Simulation summary

[r2SCAN meta-GGA] 3C-SiC, substitutional Y impurity at the Si site, +1 charge state with 2 unpaired e⁻: distance from Y to C (the 2 nearest C) = 2.21 Å, stretching force constant between Y and C (the 2 nearest C) = 10.6 eV/Å², distance from Y to C (the 3rd to 4th nearest C) = 2.24 Å, stretching force constant between Y and C (the 3rd to 4th nearest C) = 8.8 eV/Å²